Simulation summary

compound & space group & system & theory & result \\
\hline
stannite-type SnZnAg$_{2}$S$_{4}$ & - & - & hybrid DFT (HSE06) & computed bandgap energy 1.44 eV \\
orthorhombic NiRu$_{4}$ & Immm & (010) surface, 3.7 Å slab & hybrid DFT (HSE06) & computed bandgap energy 0.00 eV \\
cubic CoRuSc$_{2}$ & Fm$\bar{3}$m & (110) surface, 6.6 Å slab & AM05 & computed bandgap energy 0.00 eV \\
La4PdZn & P4/mcc & - & PET-OMAD-S (machine-learned potential) & lowest q = 0 optical phonon frequency ν$_{opt}$ (minus sign if imaginary) 15.30 cm⁻¹ \\